Calculated properties

r2SCAN ΔSCF on r2SCAN+rVV10 geometries predicts that a surface Zr atom (bonded to 6 O, and to O of the adsorbate; 1.6 Å below the adsorbate-free surface's top heavy atom) beside reacted tBuCOOH (split into C5H9O2 (on Zr) and H (on O)) on hydroxylated (-111) surface of monoclinic ZrO2 with 4.5 bridging OH groups per nm² (coverage 0.75 × 10¹⁴ cm⁻²) (remark: its lab check passed, but had no case like this; its calibration, in a metal, may not carry over; other products may be lower; less sure for a transition metal in a compound) has a Zr 3d5/2 BE (vs. E_vac of the adsorbate-free surface, one-point calibration to experiment) of 186.08 eV.